{"compound": "BaMg2Sb2", "space_group": "C2/c", "system": "As_Sb center, 1 of 16 replaced", "method": "r2SCAN meta-GGA", "remark": "doubtful: it includes the strain energy of another functional's geometry", "substitution energy [eV]": -0.5}
{"compound": "tetragonal CsAgCl2", "system": "(100) slab, 7.4 Å thick film", "method": "r2SCAN meta-GGA", "electron affinity [eV]": 2.5}
{"compound": "SrRhPF", "space_group": "P4/nmm", "system": "Ir substituting for Rh, 1 in 8", "method": "HSE03", "density of states within about 0.4 eV of the Fermi level [states/eV per atom]": 0.380}
{"compound": "wurtzstannite Cu2ZnGeS4", "system": "Pt_Cu center, 1 of 8 replaced", "method": "r2SCAN meta-GGA", "net spin moment of the cell [μB]": 1, "largest spin moment on one atom [μB]": 0.339}